Calculated properties

hydrogenated amorphous silicon carbonitride (SiCN:H) with 39% H (modelled as Si36N22C28H54), reaction Si-H + H2 → Si-H + H2 of one molecule with one Si-H bond, at one 1.46 Å bond picked for a low product, with the attacked Si bonded to 1 H and 3 N, and the leaving H to 1 Si, with the molecule beside it, before it reacts; r2SCAN+rVV10 (remark: the glass is a bond-switching model); atoms-in-molecules (AIM) charge on the Si undergoing attack: 3.00 e; Bader charge q(H) of the leaving atom: -0.71 e; QTAIM charge of the molecule's attacking H atom: -0.01 e; Bader charge of the transferred hydrogen: 0.00 e
amorphous carbon-doped silicon oxide (SiCOH) with a methyl/Si molar ratio of two thirds (represented by Si$_{27}$C$_{18}$O$_{45}$H$_{54}$), reaction Si-O + NH3 → Si-NH2 + H-O of one molecule with one Si-O bond, unreacted host alone, at one 1.63 Å bond selected for a low saddle-point energy, between the attacked Si (bonded to 4 O) and the leaving O (bonded to 2 Si, bond angle 126°); r2SCAN+rVV10 (remark: the glass is a bond-switching model); atoms-in-molecules (AIM) charge on the Si undergoing attack: 3.26 e; Bader charge q(O) of the leaving atom: -1.64 e